{"formula": "Li2SbTe5", "sg": "P4/mmm", "case": "wavelength: 800, thickness: 10", "xc": "PBEsol, from the optical spectrum", "plasma energy of the free electrons [eV]": 4.96}
{"formula": "NaAg3Se2", "sg": "P-3m1", "xc": "r2SCAN", "volume [Å³ per atom]": 28}
{"formula": "Cr2NiS4", "sg": "C2/m", "experiment": "ordered moment 2 μB (monoclinic, for Cr, neutron diffraction)", "xc": "r²SCAN+rVV10", "remark": "the magnetic order is undecided", "largest atomic moment [μB]": 2.60, "magnetisation [T]": 0.00, "lead of parallel spins over the best other order [meV per magnetic atom]": -80}
{"formula": "AsLaRh", "sg": "I41md", "xc": "r2SCAN", "plasma energy in r2SCAN [eV]": 3.04, "resistivity at 300 K of a square wire 8 nm wide in r2SCAN [μΩ cm]": 85.5, "phonon-limited resistivity at 77 K by Ziman's formula in r2SCAN [μΩ cm]": 16.69, "rise of the phonon-limited resistivity with temperature at 300 K in r2SCAN [% per K]": 0.35, "Drude lifetime of the electrons at 300 K in r2SCAN [fs]": 6.3, "ratio of the highest to the lowest resistivity by direction in r2SCAN": 1.59}
{"formula": "ordered Ge0.5Si0.5O2", "sg": "I-4", "case": "temperature: 300", "xc": "Boltzmann equation in PET-MAD (on a structure that the potential relaxed and DFT didn't)", "mean lattice thermal conductivity at 300 K by the Boltzmann equation in a learned potential [W/(m K)]": 13.30, "lattice thermal conductivity in its best direction at 300 K by the Boltzmann equation in a learned potential [W/(m K)]": 14.80, "lattice thermal conductivity in its worst direction at 300 K by the Boltzmann equation in a learned potential [W/(m K)]": 10.3, "ratio of the best direction's lattice thermal conductivity to the worst's at 300 K by the Boltzmann equation in a learned potential": 1.44, "mean lattice thermal conductivity with one isotope of each element at 300 K by the Boltzmann equation in a learned potential [W/(m K)]": 13.50, "mean width of the phonons, as a share of their frequency, at 300 K by the Boltzmann equation in a learned potential [%]": 1.6}
{"formula": "LaPt3Si", "sg": "P4mm", "xc": "r2SCAN", "formation energy [eV per atom]": -1.2}
{"formula": "α-NbO5P", "xc": "G0W0 with spin-orbit coupling", "calculated band gap [eV]": 5.7}
{"formula": "B2CaO2S2", "sg": "R-3", "xc": "r2SCAN", "magnetic moment [μB per atom]": 0.0}
{"formula": "ThB2C", "sg": "Pmma", "xc": "r2SCAN", "calculated band gap [eV]": 0.0}
{"formula": "GdGeH2Ni", "sg": "P63/mmc", "xc": "r2SCAN", "remark": "the magnetic order is undecided", "largest atomic moment [μB]": 6.92, "magnetisation [T]": 0.00, "size of the spin polarisation at Fermi level [%]": 0.0, "lead of parallel spins over the best other order [meV per magnetic atom]": -2}
{"formula": "BaIn2Sb2", "sg": "R3m", "xc": "r²SCAN+rVV10", "volume [Å³ per atom]": 36}
{"formula": "AsNa", "sg": "P21/c", "case": "gap: G0W0, wavelength: 589, thickness: 100", "xc": "G0W0@r²SCAN", "calculated band gap by G0W0 to which the spectrum is moved [eV]": 1.42}